Computed values

According to DFT (PBEsol), the (100) surface of Cu2CdGeS4 (space group I-42m) (13.6 Å film) has a surface energy of 0.9 J/m2. At the B3PW91 level, Ba<sub>2</sub>Sr<sub>2</sub>P<sub>2</sub>O (space group I4/mmm) shows a calculated band gap of 1.7 eV.